Calculated properties

With r²SCAN + T-matrix and Boltzmann transport, we obtain for the point defect Be_Ga in β-gallium oxide [C2/m] (1 × 10²⁰ defects per cm³ on tetrahedral gallium sites, each of charge +1, excluding scattering by free electrons and holes) (remark: this method missed its lab check on dopants that give free carriers; the defect's scattering is probably a little low) a mean phonon-defect scattering rate (1.5 THz) of 8.9 ns⁻¹, a mean phonon-defect scattering rate (2 THz) of 47 ns⁻¹, a mean phonon-defect scattering rate (3 THz) of 82 ns⁻¹, a mean phonon-defect scattering rate (4 THz) of 87 ns⁻¹ and a mean phonon-defect scattering rate (6 THz) of 110 ns⁻¹.